Computed values

compound	space group	case	functional	remark	result
dissociative attachment of a free electron to SiClBr2 (gas phase, products SiClBr⁻ and Br)	-	-	B2GP-PLYP-D3(BJ)//ωB97X-D3(BJ)	not checked against measurements	thermodynamic threshold energy at 0 K 0.88 eV
*MoBr2 → *MoBr + *Br over Mo(111)	-	-	RPBE//rev-vdW-DF2	the saddle is mainly another motion than the bond's breaking	activation energy from the adsorbed reactant 0.39 eV
pristine W(100)	-	one impact of a neutral 8 eV He atom, incident along the normal, on a line that passes 1.08 Å from W at the top and 1.44 Å from W 1.5 Å below the top, slab at 0 K, at the moment of the greatest force on the projectile	RPBE on r²SCAN geometries	not checked against measurements; one trajectory, not a mean	E_pot relative to the resting slab plus the isolated projectile 4.83 eV
reaction IrH(PF3)4(g) → IrH(PF3)3(g) + PF3(g)	-	-	PBE0-D3(BJ)//ωB97X-D3(BJ)	not checked against measurements	BDE at 0 K 1.95 eV
one Pt atom on free-standing graphene with a divacancy whose 4 rim atoms are each terminated by one H	-	-	HSE06+rVV10 on r²SCAN+rVV10 geometries	not checked against measurements; a trap on the path costs more to leave; the highest hop lies on one face, not in the crossing	activation energy for penetration of the sheet from the site where it lands 0.98 eV
freestanding (011)-oriented monoclinic HfO2 (P21/c) thin film with a thickness of 8 cation layers	-	NH substituted for O on both faces, 1 per face per 37 Å² cell	HSE06 on r²SCAN+rVV10 geometries	not checked against measurements; sensitive to the arrangement of H; the k-mesh can miss a band edge	electron affinity from the bulk CBM, averaged over both surfaces 1.40 eV
Ga_Al point defect close to the interface of amorphous Al2O3 on amorphous InGaZnO4	-	0.3 Å deep in the a-InGaZnO4 layer measured from interface 1, bonded to 5 O	r²SCAN	one site in one model; shallow levels aren't counted	stable charge state across the a-InGaZnO4 band gap 0.00 e
bixbyite In2O3	Ia-3	P on In's site, C2-symmetric In site, charge +2, no free-carrier scattering	HSE06 (partly with r²SCAN force constants) + T-matrix and Boltzmann transport	the same calculation in r2SCAN missed its lab check on dopants that give free carriers; the defect's scattering is probably a little low	defect concentration giving ΔκL/κL,0 = −10% at 300 K 1.3e+19 cm^-3; defect concentration giving ΔκL/κL,0 = −50% at 300 K 2.2e+20 cm^-3
bare Co(0001)	-	reaction WF6 → WF5* + F*, 0.84 nm² cell, gas at 10 Pa	transition-state theory on r²SCAN+rVV10	this method missed its lab check on sticking probabilities; a higher saddle may lie on the way	Arrhenius activation energy at 250 °C, relative to the adsorbed state 0.09 eV; log10 of the pre-exponential factor for the reaction from the adsorbed state in s⁻¹ at 250 °C 12.9; log10 k_fwd (k_fwd in s⁻¹, adsorbed reactant) at 250 °C 12.0; log10 of the reverse rate constant in s⁻¹ at 250 °C 7.4; lg(rf / s⁻¹) per site, reverse reaction excluded, T = 250 °C 4.1
InGaZnO4 (amorphous, low density, 5.24 g/cm³)	-	Zn atom (neighbours O at 1.90, 1.98 and 2.06 Å; H at 1.62 Å; nearest metal Zn at 2.77 Å; 1.62 Å from the defect) at an O vacancy holding two H (charge 0; as two H on metals; the missing O was bonded to 2 In and 2 Zn; nearest metals In at 1.9 Å, In at 2.2 Å, Zn at 2.3 Å, Zn at 2.3 Å and Ga at 3.4 Å)	LAK ΔSCF on r²SCAN geometries	not checked against measurements; a learned potential made the glass	zinc 2p core-level binding energy minus its mean value in the film without defects -0.12 eV
H/O/TiN(111) with a full O layer on the next-layer N sites and an H:O ratio of 1:3, H sitting on O	-	bis(cyclopentadienyl)dihydridomolybdenum adsorbed, slab cell with a surface area of 0.93 nm²	r²SCAN+rVV10	not checked against measurements	molecular adsorption energy (negative if bound) -1.10 eV
wurtzite beryllium oxide	-	nearest-neighbor B_Be–H_i pair, C1 geometry, q = -2	RPBE at r²SCAN's lattice	-	length of the defect's B-H bond 1.145 Å
pristine Ru(0001)	-	CF3COOH adsorbed, slab cell with a surface area of 1.01 nm²	RPBE//r²SCAN+rVV10	not checked against measurements	molecular adsorption energy (negative if bound) 0.18 eV
amorphous indium zinc oxide with an atomic In:Zn ratio of 1:1	-	O atom (bonded to 2 In and 2 Zn; 2.65 Å from the defect) at interstitial H (charge -1; as a hydroxyl; nearest metals In at 2.6 Å, Zn at 2.6 Å, In at 2.6 Å, Zn at 2.7 Å and In at 2.9 Å)	HSE06 on r²SCAN geometries	such values missed their lab check; a learned potential made the glass; it may ionize in a larger cell; metals trap two of the electrons, and in HSE06 such forms are almost never as stable as charge +1	C_Q (e²qQ/h) of ¹⁷O 2.68 MHz
unpassivated, adsorbate-free Si(001) surface, 2×1	-	reaction SnCl2(g) → SnCl2* (addition to dangling bonds; the Sn atom bridges the two sites) at the two atoms of one dimer (bare Si and bare Si), lateral cell area of 2.36 nm²	RPBE//r²SCAN+rVV10	not checked against measurements; other bonds change too	reaction energy ΔE, separated reactants → product -1.36 eV
fluorinated hexagonal wurtzite (P6_3mc) ZnO(10-10) with 11.9 F/nm²	-	reaction Zn* + 2 F* + 2 Hacac(g) → Zn vacancy + Zn(acac)2(g) + 2 HF(g) at a top Zn atom (originally bonded to 4 F and 1 O), A = 1.34 nm² per surface cell	ωB97M-V//r²SCAN+rVV10	r2SCAN+rVV10 missed its lab check on which materials etch; the surface is metastable, as it has a lower form	overall reaction energy per atom removed 1.51 eV
[VO2(C3H2O4)(H2O)]⁻ dissolved in water	-	distorted trigonal bipyramidal, singlet, ligand bound by 2 carboxyl O; ligand, in any protonation state: malonate	B3LYP-D4/C-PCM with no outer waters	-	distance from the most positive H to its bonded O atom 0.972 Å; E_ZPE 226.4 kJ/mol; number of atoms coordinated to V 5
polar orthorhombic (Pca21) ZrO2 with Sc on 6.25% of the cation sites and compensating vacancies on 1.56% of the O sites	-	(111) film at -2% biaxial strain, one quasi-random Zr30Sc2O63 cell	HSE06 on r²SCAN+rVV10 geometries	not checked against measurements	calculated energy band gap (counting any defect levels) 4.88 eV
amorphous SiO2 surface bearing 4.1 OH groups per nm²	-	reaction O-H* + Ru(PhEt)(Et-chd) → O-Ru(PhEt)(Et-chd·H)* (Ru(PhEt)(Et-chd) = (1-ethyl-1,4-cyclohexadiene)(ethylbenzene)ruthenium) at a full inhibitor layer of trimethoxy(propyl)silane (bound by Si(nPr)(OMe)3 + H* → SiC5H13O2* + CH4O; 2.8 per nm²), at a gas pressure of 10 Pa, in a 1.45 nm² simulation cell	transition-state theory on optB88-vdW//r²SCAN+rVV10	not checked against measurements; a structure isn't fully relaxed; crowded by its periodic images; from a constrained structure, not a true saddle; one patch of a glass that a learned potential made; the final products' energy is unknown; the slab has a lower form; with estimated vibrations	log10(net TOF / s⁻¹) at 150 °C, without competing reactions -67.7; log10(net TOF / s⁻¹) at 250 °C, without competing reactions -55.2; log10(net TOF / s⁻¹) at 350 °C, without competing reactions -46.7
amorphous TiO2 surface bearing 4.1 OH groups per nm²	-	MoCl5 adsorbed on a full inhibitor layer of aniline (bound by aniline + OH* → C6H6N* + H2O; 2.7 per nm²), less one molecule per cell,, at a gas pressure of 10 Pa, in a 1.46 nm² simulation cell	transition-state theory on r²SCAN+rVV10	not checked against measurements; one patch of a glass that a learned potential made; with estimated vibrations	log10(θ) at adsorption-desorption equilibrium for the intact molecule, 400 °C, reactions ignored -1.6
cluster of 2 Cu atoms on the clean β-Si3N4(0001) surface	-	best structure from the search, no reaction with the substrate	GGA-PBEsol	the same calculation in r2SCAN+rVV10 missed its lab check; the surface is metastable, as it has a lower form	−E_form per atom of the adsorbed cluster, relative to isolated adatoms (positive = stable) 0.11 eV; E_(N−1) + E1 − EN (adsorbed clusters and isolated adatom) 0.23 eV; energy per metal atom referenced to the bulk phase of the metal 0.36 eV; per-atom atomization energy of the supported cluster, to free atoms and the bare surface 3.72 eV
interstitial H atom near the interface of a Si3N4 layer on Si(001)	-	8.5 Å into the Si from interface 1, bonded to 2 Si at charge +1, bonded to 1 Si at charge -1, Fermi level at the VBM of Si, against H2 molecules	HISS	one site in one model; not checked against measurements	defect formation energy in charge state +1 0.56 eV; defect formation energy in charge state 0 1.77 eV; defect formation energy in charge state -1 2.83 eV
gaseous Zn(vinyl)2	-	name: divinylzinc	ωB97M-V//ωB97X-D3(BJ)	the ion is at best metastable	Zn 4s AO contribution to the excess-electron MO (optimized anion) 35 %; C 2p AO contribution to the excess-electron MO (optimized anion) 12 %; C 2s AO contribution to the excess-electron MO (optimized anion) 9 %; added-electron orbital character not attributable to occupied free-atom shells (geometry-optimized anion) 42 %; r.m.s. radius of the attached electron's orbital in the geometry-optimised anion 2.5 Å
SiC (silicon carbide)	F-43m, no. 216	substitutional Ge on the Si sublattice at an anti-phase boundary on (110), with an in-plane translation away from the ideal structure, q = 0	r²SCAN	not checked against measurements; the reference site may not be converged	segregation energy at the site closest to the fault plane (negative = bound) -0.332 eV
protonolysis reaction MoF6 + (CH3)2NNH2 → Mo(CH3N(CH3)NH)F5 + HF in the gas phase	-	-	r²SCAN-D4//ωB97X-D3(BJ)	the same calculation in ωB97M-V missed its lab check on activation energies	ΔH‡(298 K) relative to separated reactants on the singlet surface 17.7 kJ/mol
the gas-phase protolysis Al(CH3)3 + HN(CH3)2 → Al(N(CH3)2)(CH3)2 + CH4	-	-	r²SCAN-D4//ωB97X-D3(BJ)	-	enthalpy of reaction at 298 K -103.9 kJ/mol
gas-phase dissociative ionization e⁻ + InMe(NHMe) → InMe + NHMe⁺ (rearranged) + 2 e⁻	-	-	ωB97M-V//ωB97X-D3(BJ)	not checked against measurements	thermodynamic threshold energy at 0 K 7.24 eV
vacant Cu site on the (100) surface of C2/m-phase CuAl with mixed Al/Cu termination	-	cut: ideal, termination: lowest energy, cell angle β: 125°	r²SCAN	not checked against measurements; this ideal face wouldn't be stable in equilibrium	ΔEf^eff vs. stoichiometric bulk at 300 °C -0.05 eV
Ir thermal ALD on Ir(211) from the precursor [Ir(acac)(CO)2] with consecutive O3 and H2 pulses	-	doses: 10 Pa for 2 s then 100 Pa for 10 s then 100 Pa for 10 s, with 5 s purges, acac: acetylacetonate	a mean-field microkinetic model on r²SCAN+rVV10//rev-vdW-DF2 (worse than guessing on published processes)	this model missed its lab check; every site acts as a step edge in the model; the precursor already loosens a ligand as it lands; the model has no sink for the precursor's carbon, so any that stays limits growth	lower bound of the atomic layer deposition temperature window, scanned over 50–400 °C 150 °C
beta-gallium oxide	-	Mg_Ga center, 6-fold O-coordinated Ga site, mean distance 2.00 Å, total magnetic moment 1 μB for q = 0 and 0 μB for q = -1	HISS	this level is far from its measurements; such values missed their lab check	emission FWHM at 0 K for electron capture in charge state 0 0.60 eV
gas-phase reaction RuCp2 + H2 → RuCpH + CpH	-	-	PBE0-D3(BJ)	not checked against measurements	reaction enthalpy at 298 K 357.8 kJ/mol; reaction entropy at 298 K and 1 bar 100 J/(mol K)
V_O near the interface of amorphous HfO2 deposited on monolayer MoS2	-	6.1 Å into the amorphous HfO2 from interface 1, total charge +1, reaction: H in the O vacancy → the vacancy + H on a nearby anion	HSE06+D3(BJ) + transition-state theory with a kT/h prefactor	one path at one site in one model; not checked against measurements	lg(kf/s⁻¹), ZPE-corrected, at 125 °C -22.2; lg(kf/s⁻¹), ZPE-corrected, at 400 °C -7.6; log10(k_rev/s⁻¹) with zero-point energy correction at 125 °C 10.9; log10(k_rev/s⁻¹) with zero-point energy correction at 400 °C 12.0